compound; symmetry; system; functional; remark; volume [Å³ per atom]
orthorhombic Sc4AsSe3; Cmmm; uniaxially strained by +1.5% along [010]; SevenNet-l3i5 (machine-learned potential); -; 20.7
trigonal MgSnZn4O6; P3; -; PBEsol; -; 12.9
orthorhombic La2Pd3Au4; Fmmm; -; PBEsol; -; 19.3
Ti4CrC2N3; I4mm; -; PBEsol; not the ground state; 9.2